Calculated properties

r²SCAN+rVV10 predicts that AlV$_{2}$Te$_{4}$ (aluminum vanadium telluride) [Fd$\bar{3}$m] has a mean Bader basin volume (Al) of 8.9 Å³, a mean Bader basin volume (V) of 12.7 Å³ and a mean Bader basin volume (Te) of 38.6 Å³.